Benchmark for GdPdIn (P-62m)

### Lattice constant c
| source | value | notes |
|---|---|---|
| DFT (PBEsol) | 3.887 Å | calculated |
| expt. | 3.886 Å | Fe2P type |

### Lattice constant a
| source | value | notes |
|---|---|---|
| DFT (PBEsol) | 7.588 Å | calculated |
| expt. | 7.649 Å | Fe2P type |